First-principles data

When AlSb (F-43m) with Se on 6.25% of the Sb sites (1.1×10²¹ cm⁻³) (periodic array of neutral dopants, at the undoped r2SCAN+rVV10 lattice, no spin-orbit coupling) is calculated with r²SCAN (remark: not checked against measurements), the energy of the L-point electron valley measured from the conduction-band edge, without doping is 0.229 eV, the change with doping in the height of the L valley above the conduction band edge is -0.016 eV, the energy of the zone-centre electron valley measured from the conduction-band edge, without doping is 0.626 eV and the doping-induced change in the conduction valley offset E<sub>Γ</sub> − E<sub>c</sub> is -0.152 eV.

When SiGe (F-43m) with Pb on 1.56% of the Ge sites (3.7×10²⁰ cm⁻³) (ordered alloy, periodic array of neutral dopants, at the undoped r2SCAN lattice, no spin-orbit coupling) is calculated with r²SCAN (remark: not checked against measurements), the energy of the L-point electron valley measured from the conduction-band edge, without doping is 0.421 eV and the change with doping in the height of the L valley above the conduction band edge is -0.007 eV.